* AlH(CH<sub>3</sub>)<sub>2</sub>* dissociation to AlH(CH<sub>3</sub>)* and CH<sub>3</sub>* on the Al-terminated RuAl(100) surface at a precoverage of 13.0 F nm⁻², periodic surface cell of 1.07 square nanometres: rev-vdW-DF2 (remark: this method puts whole depositions too far uphill; the surface itself rearranges; a bond is so stretched that an adsorbate may be little more than its pieces; the layer rearranges into a higher form than its reference, and a lower one may exist) reaction energy with each species adsorbed separately -1.88 eV
* amorphous Ga<sub>2</sub>O<sub>3</sub>, O atom (bonded to 3 Ga; 3.15 Å from the defect) at an O vacancy holding two H (charge +2; as one H on metal and a hydroxyl; the missing O was bonded to 3 Ga; nearest metals Ga at 1.9 Å, Ga at 2.3 Å, Ga at 2.5 Å, Ga at 2.7 Å and Ga at 2.9 Å): LAK on r2SCAN geometries (remark: such values missed their lab check; a learned potential made the glass) NQCC C_Q for ¹⁷O 4.45 MHz